First-principles data

r2SCAN predicts that Ca substituting for B in c-boron arsenide has a distance from the Ca atom to its nearest neighbour, As (charge +1) of 2.44 Å, a displacement of the Ca atom from the lattice site (charge +1) of 0.94 Å, a distance from the Ca atom to its nearest neighbour, As (charge 0) of 2.47 Å, a displacement of the Ca atom from the lattice site (charge 0) of 0.92 Å, a distance from the Ca atom to its nearest neighbour, As (charge -1) of 2.45 Å and a displacement of the Ca atom from the lattice site (charge -1) of 0.85 Å.